Compound	Symmetry	System	Functional	Result	experimental value
ilmenite-type MgGeO$_3$	-	-	r2SCAN+U	bulk modulus 188 GPa	bulk modulus 195 GPa (ilmenite, diamond-anvil powder XRD)
Ca3FeGe2O8	Pmc21	-	HSE06, on the structure from r2SCAN+U, of the electrons alone, at long wavelengths	birefringence 0.054; refractive index 1.761	-
orthorhombic MgNi$_2$O$_3$	Immm	-	r2SCAN+DMFT at 600 K with no U on the anions, paramagnetic, at long wavelengths	long-wave refractive index by DMFT 1.88	-
Na4GaAl2Si3O12Br	Cc	-	Boltzmann equation in r2SCAN	share of the lattice thermal conductivity that is tunnelling between modes at 300 K by the Boltzmann equation in r2SCAN 18.25 %; mean width of the phonons, as a share of their frequency, in r2SCAN at 300 K 2.5 %	-
tetragonal Zn$_2$SiSe$_4$	I$\bar{4}$	-	r2SCAN+rVV10	shear modulus 29 GPa; Young's modulus 74 GPa	-
orthorhombic Tb$_2$Co$_3$Ge$_5$	Ibam	(121) face	DFT-r2SCAN	work function 3.3 eV	-
enargite-type Cu$_3$PS$_4$	-	-	r2SCAN, for one domain at 0 K	size of the longitudinal piezoelectric coefficient d along c 1.9 pC/N	-
monoclinic Sc$_5$S$_2$	C2/c	-	isotropic Eliashberg theory in r2SCAN	superconducting temperature by isotropic Eliashberg theory in r2SCAN, with any correction for spin-orbit coupling 1.6 K	-
orthorhombic Sm$_3$GaO$_6$	Cmc2$_1$	-	DFT-HSE06	electronic permittivity 3.75; lowest optical vibration at Γ 72 cm⁻¹; highest vibration at Γ, with the longitudinal shift 673 cm⁻¹	-
rhombohedral Ho$_6$NpO$_{12}$	R$\bar{3}$	-	DFT-r2SCAN	shear modulus 66 GPa; Young's modulus 173 GPa	-
trigonal AgVTeO$_6$	P$\bar{3}$1c	-	r2SCAN+U	bulk modulus 86 GPa	-
hexagonal Mg$_2$Pb	P$\bar{6}$2m	-	r2SCAN, with independent particles	film's extinction coefficient k at 248 nm 2.59; film's refractive index n at 248 nm 0.63	-